[PBEsol ΔSCF on r²SCAN+rVV10 geometries] adsorbate-free Ir (111) facet, surface Ir atom (bonded to 9 Ir, and to C and Ni of the adsorbate; 0.2 Å above the adsorbate-free surface's top heavy atom; one of 2 alike) beside the adsorbed product of the step Ni(CO)4 → Ni(CO)3* + CO*, coverage 0.98 × 10¹⁴ cm⁻² (remark: its lab check passed, but had no case like this; the product may have lower forms): core-level Ir 4f7/2 binding energy (from the Fermi level, calibrated to one measured line) = 60.83 eV, core-level Ir 4f7/2 binding-energy shift (relative to the substrate's own line) = 0.02 eV